Calculated properties

Within r2SCAN+D3(BJ)-ATM+SOC, Y2NbCu6 (P6/mmm) is found to have a formation energy of -0.02 eV per atom.
Within SevenNet-0 (machine-learned potential), Nb5Mn4Ru (P4/mmm) is found to have a volume of 14.7 Å³ per atom.
Within MACE-MPA-0 (machine-learned potential), CaAg6Sb2 (P4/mmm) is found to have a lowest optical phonon at the zone centre (negative if imaginary) of 45.48 cm⁻¹.
Li2NiO2 (P-3m1) (ferromagnetic alignment) was studied in DFT (LDA), where its largest spin moment on one atom equals 1.466 μB.
Within PET-MAD-S 1.6 (machine-learned potential), NaAg2AlF6 (Fm-3m) is found to have a shear modulus (Hill average) of 26.53 GPa, a Young's modulus (Hill average) of 70.64 GPa, an elastic constant C11 of 130.5 GPa, an elastic constant C12 of 39.38 GPa, an elastic constant C44 of 18.18 GPa and a Poisson's ratio (Hill average) of 0.331.
Within DFT-r2SCAN, SrCu2GeS4 (P3221) is found to have a median energy of the optical transitions of 5.372 eV.
C6H6INO (P21) (at 1 GPa) was studied in PET-OMAD-S+D3(BJ) (machine-learned potential), where its volume equals 9.8 Å³ per atom.
Within HSE06+D3(BJ), ordered HfSe1.75Te0.25 (P3m1) is found to have a density of states within about 0.4 eV of the Fermi level of 0.122 states/eV per atom.
Within DFT-r2SCAN, Al4NbC5 (I4/m) (lattice fixed to that of Hf4NbC5) is found to have a density of states within about 0.2 eV of the Fermi level of 0.536 states/eV per atom.
Rb2SiSb2 (Ibam) was studied in BEEF-vdW, where its volume equals 41.3 Å³ per atom.
ordered NbW0.5Mo2.5 (Imm2) was studied in SCAN+rVV10, where its density of states within about 0.2 eV of the Fermi level equals 0.447 states/eV per atom.
C5FeO5 (C2/c) (biaxially strained by +2% in the (001) plane, cell otherwise fixed) was studied in HISS, where its calculated band gap equals 5.46 eV.